Simulation summary

With r²SCAN+rVV10, we obtain for InBr3 [C2/m, No. 12] a density of 4.76 g/cm³, an energy above competing phases of -202 meV/atom and a cohesive energy of 2.78 eV/atom. Measurements on InBr3 (C2/m) find a density of 4.74 g/cm³ (monoclinic) and a cohesive energy of 2.59 eV per atom (heats of formation).
With r2SCAN meta-GGA, we obtain for Li2AuBi [Fm-3m, No. 225] a density of 9.65 g/cm³, an energy above competing phases of 63 meV/atom, a cohesive energy of 2.65 eV/atom and a states at Fermi level of 0.30 per eV per atom.